| compound | symmetry | theory | bulk modulus [GPa] | shear modulus [GPa] | Young's modulus [GPa] |
|---|---|---|---|---|---|
| CaSiTeO₆ | #149 | r²SCAN | 130 | 71 | 180 |